At the r²SCAN+rVV10 level, a (100) slab of GaPb2Sb [I-42d] (remark: perhaps lowered by a distortion) shows a specific surface energy of 0.48 J m-2. According to r2SCAN, the (110) surface of PdAu3 [I4/mmm] has a specific surface energy of 1.25 J m-2. According to LDA, a (0001) slab of La5Si3 [P6_3/mcm] has a specific surface energy of 0.87 J m-2. At the r²SCAN+rVV10 level, the (121) surface of BiNbO4 [Pnna] shows a specific surface energy of 0.90 J m-2. According to r²SCAN+rVV10, a (010) slab of Tl2Cu2SnTe4 [Fmm2] (remark: may be polar) has a specific surface energy of 0.47 J m-2. According to r2SCAN, a (110) slab of YFe2GaC [Cmcm] has a specific surface energy of 1.95 J m-2. At the r2SCAN level, the (11-1) surface of Mg8Cd15SiS24 [P1] shows a specific surface energy of 0.43 J m-2. According to r2SCAN, the (321) surface of Hf2Ga [I4/mcm] has a specific surface energy of 2.13 J m-2. According to r²SCAN+rVV10, a (310) slab of BaRh4As12 [Im-3] has a specific surface energy of 1.09 J m-2. At the PBEsol level, a (001) slab of lead diselenide [I4/mcm] shows a specific surface energy of 0.29 J m-2. According to PBEsol, a (310) slab of Sc4Sn3 [I-43d] has a specific surface energy of 1.29 J m-2. According to r²SCAN+rVV10, a (10-11) slab of Sc2InS [P6_3/mmc] has a specific surface energy of 1.20 J m-2. According to r2SCAN, a (40-1) slab of Ta5Ni [C2/m] (no spin) has a specific surface energy of 2.78 J m-2. According to r2SCAN, a (105) slab of Zr2Ag [I4/mmm] has a specific surface energy of 1.64 J m-2. At the r2SCAN level, the (0001) surface of PtSe2 [R-3m] shows a specific surface energy of 0.04 J m-2. According to r2SCAN, the (101) surface of BaAl2Ge2 [Pnma] has a specific surface energy of 0.82 J m-2. According to r2SCAN, a (201) slab of Ti3Be2 [P4/mbm] has a specific surface energy of 1.86 J m-2. At the r2SCAN level, a (20-21) slab of ordered Hf0.25Zr0.75 [P6_3/mmc] shows a specific surface energy of 1.80 J m-2. At the r2SCAN level, the (221) surface of Sm3GaO6 [Cmc21] (remark: may be polar) shows a specific surface energy of 1.21 J m-2. At the r2SCAN level, a (010) slab of Mg2InPN4 [Pmn2_1] shows a specific surface energy of 1.48 J m-2. At the r²SCAN+rVV10 level, a (001) slab of PbY2Te4 [P2/m] shows a specific surface energy of 0.30 J m-2. At the LDA level, a (210) slab of ordered W0.25Mo0.75 [Fm-3m] shows a specific surface energy of 3.71 J m-2. At the r2SCAN level, a (11-20) slab of Zn2Al2O5 [R3m] shows a specific surface energy of 1.20 J m-2. According to r2SCAN, a (211) slab of K2ZnSnTe4 [I-42m] has a specific surface energy of 0.28 J m-2. According to r²SCAN+rVV10, a (100) slab of YbAu3 [Pmmn] has a specific surface energy of 1.17 J m-2. According to r2SCAN, the (411) surface of BaCd11 [I41/amd] has a specific surface energy of 0.74 J m-2. At the r2SCAN level, a (100) slab of Ca13Al14 [C2/m] shows a specific surface energy of 0.81 J m-2. At the r²SCAN+rVV10 level, a (010) slab of Na3GeTe3 [C2/c] shows a specific surface energy of 0.25 J m-2. According to r²SCAN+rVV10, a (112) slab of Cd5In2Te8 [I-4m2] has a specific surface energy of 0.37 J m-2. At the r2SCAN level, a (10-10) slab of WCo7 [P-6m2] shows a specific surface energy of 2.44 J m-2. At the r2SCAN level, a (0001) slab of manganese orthotellurate [R-3] shows a specific surface energy of 0.74 J m-2. At the r2SCAN level, a (111) slab of BiGa(BO3)2 [C2] shows a specific surface energy of 0.79 J m-2.